Calculated properties

*C<sub>2</sub>H<sub>2</sub> + *O → *CHC + *OH on Cu(111) was studied in optB88-vdW//rev-vdW-DF2 (remark: the same calculation in rev-vdW-DF2 missed its lab check), where its activation energy E<sub>a</sub> (reference: reactants adsorbed separately) equals 1.17 eV. Within harmonic transition-state theory on r2SCAN+rVV10//rev-vdW-DF2, the reaction SiH(CH3)3* → SiH(CH3)2* + CH3* on W(110) (remark: the same calculation in rev-vdW-DF2 missed its lab check on barriers; the path may rise further; it probably has a faster way to split; only an estimate, as no saddle converged; a reactant or product has no intact minimum) is found to have a log10 of the site-normalized backward rate constant in s⁻¹ at unit coverages, 300 °C of -1.5. An O atom (bonded to 2 In and 2 Zn; 3.73 Å from the defect) at an O vacancy holding one H (charge -1; as H on metal; the missing O was bonded to 1 In, 1 Ga and 2 Zn; nearest metals Zn at 1.8 Å, In at 2.0 Å, Ga at 2.2 Å, Zn at 2.3 Å and In at 3.4 Å) in amorphous InGaZnO4 (cooled at 270 K/ps) was studied in r²SCAN (remark: not checked against measurements; a learned potential made the glass; it may ionize in a larger cell; metals trap two of the electrons, and in HSE06 such forms are almost never as stable as charge +1; includes a lasting rearrangement of the glass; without the cell's charged background, about 0.2 eV higher per unit of positive charge; with the core hole its sign may differ), where its initial-state O 1s core-level binding energy shift relative to the O average in the defect-free film equals 0.08 eV and its change in the atom's initial-state O 1s binding energy on introducing the defect equals -0.06 eV. Within DD-PBE0, amorphous indium gallium zinc oxide (In:Ga:Zn = 1:2:1 in atomic ratio) with interstitial oxygen (where the defect of charge 0 is a peroxide species, first O coordinated to Ga at 1.87 Å and Zn at 2.22 Å, second to Zn at 1.96 Å and In at 2.15 Å) (remark: a learned potential made the glass; not checked against measurements, and a related check on crystals missed; a single hole may be bound too weakly; one site in one model) is found to have a (0/−) thermodynamic transition level below the conduction band edge of 0.75 eV, a (−/2−) thermodynamic transition level below the conduction band edge of 2.19 eV, a (0/−) thermodynamic transition level above the valence band edge of 3.13 eV and a (−/2−) thermodynamic transition level above the valence band edge of 1.69 eV. Ba-substituted perovskite SrTiO<sub>3</sub> (4 Ba on Sr sites per 8 formula units) (one quasi-random cell, (001) film at -2% biaxial strain, space group P42mc, pseudocubic axes a ≤ b) was studied in DFT-LDA (remark: not checked against measurements; for one orientation of the dopants; omits the quantum motion that keeps real SrTiO3 non-polar; includes local shifts around the defects), where its average a-axis polar displacement of titanium atoms equals 0.000 Å, its b component of the average Ti polar displacement equals 0.000 Å and its average Ti polar off-centering along c equals 0.156 Å. NH<sub>2</sub>(a) → NH(a) + H(a) on the Si-terminated (112) face of the tetragonal polymorph of WSi<sub>2</sub> was studied in rev-vdW-DF2 (remark: not checked against measurements), where its reaction energy relative to isolated adsorbed species, without coadsorbate interactions equals -0.08 eV. An O atom (bonded to 3 In and 1 Zn; 3.85 Å from the defect) at interstitial H (charge -1; as a hydroxyl; nearest metals Zn at 2.2 Å, Zn at 2.4 Å, Zn at 2.4 Å, Zn at 2.4 Å and Zn at 2.4 Å) in a-InZnO (In:Zn = 1:3) was studied in r²SCAN (remark: such values missed their lab check; a learned potential made the glass; it may ionize in a larger cell; metals trap two of the electrons, and in HSE06 such forms are almost never as stable as charge +1), where its ¹⁷O quadrupole coupling constant (C_Q) equals 2.18 MHz and its quadrupolar asymmetry parameter η<sub>Q</sub> equals 0.61. Within optB88-vdW//rev-vdW-DF2, NH<sub>2</sub> dissociation to NH + H on Ir(211) with 9.1 preadsorbed NH per nm² (cell cross-section 1.09 nm^2) (remark: the same calculation in rev-vdW-DF2 missed its lab check on clean surfaces' barriers; the layer rearranges into a higher form than its reference, and a lower one may exist) is found to have an activation energy (E<sub>a</sub>) relative to the adsorbed reactant state of 1.19 eV, a reverse barrier referenced to the products adsorbed separately of 0.51 eV and a ΔΔE_TS (covered − clean, each vs. gas phase) of 0.88 eV. Within CCSD(T)//PBE0-D3(BJ), the gas-phase reaction TaCl4(OCH2CF3) → TaCl4 + OCH2CF3 (remark: not checked against measurements) is found to have a bond dissociation enthalpy, ΔH_298 of 398.1 kJ mol⁻¹. Within r2SCAN-D4/SMD//B3LYP-D4, the aqueous cleavage of the Ge-H bond of GeH(GeH3)2-H (a cluster model of germanium) by HF with acetic acid (extra explicit H2O: 3, etchant: 1 mol/L, preassociated, pathway: direct, no adduct) (remark: this method missed its lab check; the change with temperature is unreliable; ωB97M-V's barriers for Ge and SiGe are far above those from measured etch rates) is found to have a log10 of the Eyring rate constant per bond (s⁻¹) at 80 °C and 1 M preassociated etchant of -6.2. Within r2SCAN + T-matrix and Boltzmann transport, a Ca<sub>Si</sub> center in 4H-CSi (P6<sub>3</sub>mc, hexagonal) (1×10²⁰ defects per cm³ on Si k sites of the 4H polytype, +1 charge state, 3 unpaired electrons each, excluding scattering by free carriers, orientationally averaged) (remark: this method missed its lab check on dopants that give free carriers; the defect's scattering is probably a little low; leaves out scattering by the defect's spin or reorientation) is found to have a κ<sub>ph</sub> at T = 200 K of 238 W m-1 K-1, a κ<sub>ph</sub> at T = 400 K of 119 W m-1 K-1 and a κ<sub>ph</sub> at T = 600 K of 84.1 W m-1 K-1. substitutional Pt at the Ti site 1.0 Å below the Si-terminated C54-TiSi<sub>2</sub>(111) surface (unit cell with a < b < c) was studied in rev-vdW-DF2 (remark: this method missed its lab check on pure metals; the clean surface is partly reconstructed), where its formation energy of substitutional Pt on the Ti site (referenced to the elemental solids) equals 0.26 eV and its energy of the impurity at this site relative to the same kind of site 4.7 Å deep (negative means more stable here) equals -1.17 eV. Within rev-vdW-DF2, Mo(CO)2(NO)* → Mo(CO)(NO)* + CO* on Mo(111) (remark: this method missed its lab check; further bonds break past the saddle) is found to have an activation energy (E<sub>a</sub>) relative to the adsorbed reactant state of 0.06 eV. Within PBEsol (partly with r2SCAN force constants) + T-matrix and Boltzmann transport, a B<sub>Sb</sub> center in AlSb (q = -2, defect density 1×10²⁰ cm⁻³, without phonon-carrier scattering) (remark: the same calculation in r2SCAN missed its lab check on dopants that give free carriers; the defect's scattering is probably a little low) is found to have an average inverse phonon lifetime due to defects at 0.5 THz of 0.087 ns⁻¹, an average inverse phonon lifetime due to defects at 1 THz of 1.7 ns⁻¹, an average inverse phonon lifetime due to defects at 1.5 THz of 19 ns⁻¹, an average inverse phonon lifetime due to defects at 2 THz of 88 ns⁻¹ and an average inverse phonon lifetime due to defects at 3 THz of 190 ns⁻¹. Within r2SCAN-D4/SMD//B3LYP-D4 with 12 explicit outer waters, [LaF<sub>3</sub>(H<sub>2</sub>O)<sub>5</sub>](aq) + F⁻(aq) ⇌ [LaF<sub>4</sub>(H<sub>2</sub>O)<sub>3</sub>]⁻(aq) + 2 H<sub>2</sub>O (remark: the same calculation in ωB97M-V/SMD missed its lab check; the method's mean absolute error on like measurements is 1.9 log units) is found to have a base-10 logarithm of the binding constant K at 25 °C of -2.0. Within rev-vdW-DF2//r2SCAN+rVV10, the reaction O-H* + MoO2Cl2 → O-MoO2Cl* + HCl at a full inhibitor layer of (dimethylamino)trimethylsilane (bound by SiMe3(NMe2) + H* → SiC3H9* + C2H7N; 3.4 per nm²), less one molecule per cell, on (2×1)-reconstructed Si(100) with each dimer capped by one OH and one H (OH groups all on the same side of the row) (simulation cell cross-section 1.18 nm²) (remark: not checked against measurements) is found to have a reaction energy including product desorption, relative to the separated reactants of -0.31 eV.